First-principles data

| formula | symmetry | method | result |
|---|---|---|---|
| Ti<sub>6</sub>Fe<sub>5</sub>Ru intermetallic | Immm | r2SCAN | stiffness matrix element C<sub>11</sub> 355 GPa; stiffness matrix element C<sub>12</sub> 102 GPa; stiffness matrix element C<sub>13</sub> 171 GPa; stiffness matrix element C<sub>22</sub> 426 GPa; stiffness matrix element C<sub>23</sub> 102 GPa; stiffness matrix element C<sub>33</sub> 355 GPa |
| SnSe<sub>2</sub>O<sub>6</sub> | R3 | r2SCAN+rVV10 | average Sn Bader charge 2.68 e; average Se Bader charge 2.12 e; average O Bader charge -1.15 e |
| NiPdGaAl | F-43m | r2SCAN | free-carrier plasma frequency 7.65 eV; rms band velocity at the Fermi level 9.06 ×10⁵ m/s; bulk resistivity × electron mean free path 7.71 ×10⁻¹⁶ Ω m² |
| Ag<sub>2</sub>CsAsO<sub>4</sub> | I-42m | r2SCAN | volume 16.8 Å³ per atom |